Calculated properties

PBEsol on HSE06 geometries run on α-quartz SiO2 (P3221), Ge on Si's site next to Hf on Si's site, charge -1, spin 1/2, about C1 symmetry, nucleus: Si with 4 O at 1.59 to 1.64 Å, 3.08 Å from the atom with the most spin (remark: a lower, rearranged state exists; the isotropic part lacks core polarization) finished: isotropic ²⁹Si hyperfine parameter A_iso = -22.5 MHz, anisotropic HF interaction constant b for ²⁹Si (defined by A∥ = a + 2b) = -2.27 MHz
r2SCAN on r2SCAN+rVV10 geometries run on amorphous silicon nitride with excess silicon and 13 at.% incorporated H (SiN:H, simulated as Si52N56H16), reaction Si-H + H2 → Si-H + H2 of one molecule with one Si-H bond, for one typical 1.46 Å Si–H bond, with the attacked Si bonded to 1 H, 2 N and 1 Si, and the leaving H to 1 Si (remark: not checked against measurements; the glass is a bond-switching model) finished: initial-state energy (molecule next to the bond) referenced to the free gas and the bare glass = 0.16 eV
RPBE//r2SCAN+rVV10 run on Si0.5Ge0.5(100), with OH on each dimer's Si and H on its Ge, on alternate sides of the row, etch step (*Ge)(*GeH)(*Si)Si(OH) + HF(g) + H2O(g) → (*Ge)(*Si)SiF(OH) + *GeH2 + H2O(g) (HF breaking the Si-Ge dimer bond, with H2O as the proton's relay), at the Si that starts bonded to O at 1.66, Si at 2.36, Ge at 2.40 and Ge at 2.46 Å, whose 2.46 Å bond breaks, 1.22 nm² cell (remark: not checked against measurements; one random arrangement of the alloy) finished: co-adsorption energy of the two reactant molecules (negative if bound) = -0.74 eV, E(separated products) − E(separated reactants) = -0.92 eV
hybrid DFT (HSE06) run on baddeleyite-type HfO2, Zr–N defect pair (Zr_Hf–N_O), charge +2, spin 1/2, on the O site with 3 Hf at a mean 2.08 Å, about C1 symmetry, nucleus: Zr with 6 O at 2.04 to 2.28 Å and 1 N at 2.15 Å, part of the defect, 2.15 Å from the atom with the most spin (remark: the isotropic part is numerically unsure by about 3 MHz; the isotropic part lacks core polarization) finished: A(⁹¹Zr) principal value (smallest in magnitude) = 2.08 MHz, intermediate-magnitude principal value of the ⁹¹Zr hyperfine tensor = 4.71 MHz, A(⁹¹Zr) principal value (largest in magnitude) = 5.60 MHz
r2SCAN+rVV10 on r2SCAN geometries run on Si(110), with one H on each top Si atom, then modified (H replaced by F: 2.4 per nm²), recoil ejection of F from the surface, kick along the outward normal to the F atom, which has 1 F-Si bond to the surface and is outermost, 1.25 nm² cell at 0 K (remark: the same calculation in r2SCAN missed its lab check on differences between elements' cohesive energies) finished: energy required to fully detach neutral F without re-optimisation of any atomic positions = 5.84 eV
HSE06 ΔSCF run on Al0.25Ga0.75N/Si3N4 heterostructure formed on the polar surfaces of Al0.25Ga0.75N, N atom (bonded to 3 Si at 1.65 to 1.71 Å; 4.6 Å from the defect's centre; 3.7 Å into the amorphous Si3N4 from the interface at the N face (000-1) of Al0.25Ga0.75N) at an N vacancy (charge -1; 0.8 Å into the Al0.25Ga0.75N from the interface at the N face (000-1) of Al0.25Ga0.75N) in a stack (remark: atoms' shifts narrowly missed their lab check; one small model of the interface; includes this model's interface dipole) finished: ΔE_B(N 1s) with respect to the mean E_B inside the Al0.25Ga0.75N without the defect = -0.55 eV
harmonic transition-state theory on RPBE//rev-vdW-DF2 run on AlH(CH3)2Cl_ads → Al(CH3)2Cl_ads + H_ads on aluminum-terminated NiAl(100) finished: log₁₀(k_−1/s⁻¹), reverse step, per site with θ = 1 for each reacting adsorbate, T = 300 °C = 5.7
harmonic transition-state theory on optB88-vdW//rev-vdW-DF2 run on Hf(NH)Cl2(ad) → Hf(HCl)NCl(ad) on HfN(100) (Hf/N-terminated) (remark: the same calculation in rev-vdW-DF2 missed its lab check on barriers) finished: log10 k_f(200 °C) in s⁻¹ = -18.6, log10 k_f(300 °C) in s⁻¹ = -12.9, log10 k_f(400 °C) in s⁻¹ = -8.9, lg(k_rev/s⁻¹) at 300 °C = 10.8
HISS run on Ge dangling bond (backed by two Si and one Ge) with Sb in place of the Ge near the interface of SiO2 on relaxed Si0.5Ge0.5(001), within Si0.5Ge0.5, 0.9 Å from interface no. 1 (remark: one site in one model; not checked against measurements) finished: passivation reaction energy (negative if exothermic) exchanging atoms with rhombohedral Sb and Ge (Fermi level at mid-gap of Si0.5Ge0.5) = -1.00 eV
r2SCAN+rVV10 run on Pca2₁ ZrO2 with 6.25% Ga on cation sites, compensated by vacancies on 1.56% of O sites, uniform cation-plane-crossing switching path through Pbcm (oxygen crosses), (111) film, ε_biax = -1%, one quasirandom Zr30Ga2O63 cell (remark: not checked against measurements; the polar phase is strongly distorted) finished: polarization switching barrier = 117.0 meV per formula unit, total energy change on polarization reversal with the dopant configuration frozen = 8.4 meV per formula unit, spontaneous polarization P_s (half the switched charge along c) = 74.9 μC cm⁻², spontaneous polarization P_s perpendicular to the film plane = 44.4 μC cm⁻²
HSE06-D3(BJ)//r2SCAN+rVV10 run on hydroxylated α-Al2O3(0001) surface with 15.3 nm⁻² of bridging OH, reaction O-H* + Al2Cl6 → O-Al2Cl5* + HCl (first ligand exchange), computational cell spanning 1.37 nm^2 (remark: r2SCAN+rVV10 missed its lab check on barriers; a barrierless path may exist; a higher saddle may lie on the way; other bonds change too) finished: reverse barrier height measured from the adsorbed product state = 0.63 eV
LAK on r2SCAN geometries run on amorphous In-Zn oxide (In:Zn = 2:1), O atom (bonded to 3 In and 1 Zn; 3.08 Å from the defect) at an O vacancy holding one H (charge -1; as H on metal; the missing O was bonded to 3 In; nearest metals In at 1.8 Å, In at 2.1 Å, In at 2.7 Å, In at 3.5 Å and In at 3.6 Å) (remark: such values missed their lab check; a learned potential made the glass; it may ionize in a larger cell; metals trap two of the electrons, and in HSE06 such forms are almost never as stable as charge +1) finished: C_Q(¹⁷O) = -1.83 MHz
r2SCAN+rVV10 on r2SCAN geometries run on Sn_i in amorphous LaAlO3, E_F halfway between the valence and conduction band edges (remark: not checked against measurements; a learned potential made the glass) finished: charge state with the lowest formation energy = 2 e
r2SCAN + harmonic transition-state theory run on NbSi2 (P6222), P migration by the interstitial mechanism, on the way P takes a site of Si and pushes that atom out, in the fastest direction, along [001], under 1 bar of P2, as if the solution stayed dilute and no compound formed (remark: not checked against measurements; one saddle of the network is mostly a move of host atoms, with an assumed prefactor) finished: common logarithm of the permeability coefficient in atoms per metre per second at 100 °C = -21.7, common logarithm of the permeability coefficient in atoms per metre per second at 400 °C = -4.5, common logarithm of the permeability coefficient in atoms per metre per second at 800 °C = 3.5
RPBE on r2SCAN geometries run on TiN (Fm-3m), Sb on Ti's site (remark: not checked against measurements) finished: Sb impurity formation energy, referenced to bulk Sb and bulk Ti = 7.80 eV
DFT (r2SCAN) run on hexagonal Ti (#194), freestanding (10-11) thin film (t = 0.45 nm), atomic layers: 4, termination: Ti (both surfaces), as-cut outer layer spacing: 0.37 Å (remark: magnetic here, unlike the bulk, perhaps spuriously) finished: N(E_F) = 0.0839 states/(eV atom)
r2SCAN+rVV10 run on single Si atom + free-standing monolayer h-BN with a 6-atom, one-ring pore and 6 rim atoms each terminated by one H, at a site where it displaces an atom of the sheet (remark: bonds of the sheet break open) finished: distance d from the membrane midplane = 1.17 angstrom, lateral dist. to defect center = 1.35 angstrom, distance d(Si–H) from the guest Si to the sheet's closest H = 1.51 angstrom, distance d(Si–B) from the guest Si to the sheet's closest B = 2.05 angstrom
RPBE-D3(0) on r2SCAN+rVV10 geometries run on lone H atom on monolayer h-BN (free-standing) with an SW (5-7-7-5) defect, deposited from below, landing site, relaxed defect's faces inequivalent (one called upper) (remark: the atom heals the defect) finished: M_tot (spin) = 1 μ_B
DFT (r2SCAN) run on non-crystalline In-Zn oxide of metal composition In:Zn = 5:1, O atom (bonded to 4 In at 2.17 to 2.42 Å), quenched, defect-free, sample ID 3 (remark: such values missed their lab check; a learned potential made the glass) finished: C_Q(¹⁷O) = 2.63 MHz, EFG tensor asymmetry = 0.70
LDA on r2SCAN+rVV10 geometries run on free-standing Hf0.5Zr0.5O2 slab (parent phase: monoclinic P21/c, orientation: (-111), cation layers: 5), alternating Hf/Zr layers, coverage of 5 H2O per 44 Å² surface cell on each side (remark: not checked against measurements; some molecules are loosely bound and turn easily; sensitive to the arrangement of H) finished: absolute electrostatic potential energy difference between the vacuum regions on either side of the slab = 0.19 eV
DFT (r2SCAN) run on In2O3 with an amorphous structure, 108 O atoms, quenched, defect-free, sample ID 7 (remark: not checked against measurements; a learned potential made the glass) finished: mean initial-state ΔE_B(O 1s) for the 44 sites with O–In coordination number 3 (zero at the mean of all O sites) = -0.20 eV, mean initial-state ΔE_B(O 1s) for the 64 sites with O–In coordination number 4 (zero at the mean of all O sites) = 0.14 eV
r2SCAN+rVV10 run on MgF2 surface with (110) orientation, ligand transfer F* + Si(CH3)3(NMe2) → NMe2* + SiF(CH3)3, which hands NMe2 to a top Mg atom (originally bonded to 5 F), in-plane supercell area: 1.58 nm2 (remark: not checked against measurements) finished: ΔE_ads before reaction (negative if bound) = -1.37 eV, E_rxn, isolated reactants to isolated products = 1.38 eV, reaction energy before product desorption, relative to the separated reactants = 0.39 eV, E_des(product) = 0.99 eV
rev-vdW-DF2 run on HCOOH* → HCO* + OH* on (CH3)3CN-precovered Mo(321) (3.0 (CH3)3CN/nm²), periodic surface cell of 1.67 square nanometres (remark: not checked against measurements; the layer rearranges into a lower form than its reference; the layer has a lower arrangement that the search missed; the search may have missed a lower arrangement of the layer) finished: ΔE of reaction with adsorbates at infinite separation = -1.84 eV
harmonic transition-state theory on rev-vdW-DF2 run on CHCHCHCH* dissociation to CHCHCH* + CH* on Ni2Al3(10-11)-Al (remark: this method missed its lab check on barriers) finished: log10 k_f(200 °C) in s⁻¹ = 4.6, log10 k_f(300 °C) in s⁻¹ = 6.1, log10 k_f(400 °C) in s⁻¹ = 7.2, log₁₀(k_−1/s⁻¹), reverse step, per site with θ = 1 for each reacting adsorbate, T = 300 °C = -6.6
LDA on r2SCAN+rVV10 geometries run on shorted FeCAP made of (001)-oriented Pca21 Hf0.5Zr0.5O2 and W(110) electrodes, 8 cation planes thick, ordered alloy, bcc W strained to fit the film, abrupt single-domain model, polarization counted from cubic fluorite, with Zr in place of all the outermost cations at its top interface, at the top electrode (remark: the same calculation in r2SCAN+rVV10 missed its lab check; includes any change in the interface's bonding) finished: change in electron Schottky barrier height on polarization reversal (P away from minus toward the electrode) = -0.45 eV
DFT (r2SCAN) run on amorphous In-Ga-Zn oxide (In:Ga:Zn = 1:1:2), O atom (bonded to 2 In, 1 Ga and 1 Zn at 1.88 to 2.61 Å), defect-free, quenched sample 8 (remark: such values missed their lab check; a learned potential made the glass) finished: C_Q(¹⁷O) = 3.07 MHz, EFG tensor asymmetry = 0.16
r2SCAN on HSE06 geometries run on rutile SnO2 (P42/mnm), Sb on Sn's site next to a vacancy of Sn, charge -2, spin 1/2, about C1 symmetry, nucleus: Sn with 6 O at 2.02 to 2.08 Å, 2.06 Å from the atom with the most spin (remark: not fully relaxed) finished: Voronoi atomic spin population ρ = -0.007 electrons
hybrid DFT (HSE06) run on wurtzite AlN (P63mc), Ca on Al's site next to O on N's site, in its lowest form at each charge (remark: not checked against measurements) finished: (0/+1) defect level above the top of the valence band = 0.52 eV, pressure coefficient of the (+1/0) transition level relative to the valence band maximum = -1 meV/GPa, d(E_C − E_T)/dp, +1/0 level = 44 meV/GPa
r2SCAN+rVV10//rev-vdW-DF2 run on the reaction CH3CH2I* → CH2CH2I* + H* on Ir(111) precovered with 1.9 (MeCp) per nm², 1.61 nm² cell (remark: the same calculation in rev-vdW-DF2 missed its lab check on clean surfaces' barriers; the clean surface's cell may differ in width; further bonds break past the saddle) finished: change in transition-state energy from the clean surface, with both energies relative to the gas = 0.42 eV
DFT (r2SCAN) run on Bi_i in amorphous La2O3, charge state +2, ground-state site in each structural model, averaged over models (remark: this method missed its lab check; a learned potential made the glass; an electronic state is unsure) finished: nearest-neighbour distance from Bi = 2.13 angstrom
rev-vdW-DF2 run on Co/Si-terminated CoSi2(110) with adsorbed CH2C(CH)NCCHN (remark: this method missed its lab check) finished: formation energy w.r.t. CH4(g) + NH3(g) + H2(g) = 6.31 eV
HISS run on hydrogen interstitial near the interface between orthorhombic HfO2(100) and amorphous SiO2, 1.5 Å inside a-SiO2 from interface 2, coordinated by 1 O (q = +1) or by 1 Hf and 1 Si (q = -1) (remark: one site in one model; its depth differs with its charge; the same calculation in HSE06 missed its lab check) finished: thermodynamic transition level (+1/-1) with respect to the valence band maximum of orthorhombic HfO2 = 5.15 eV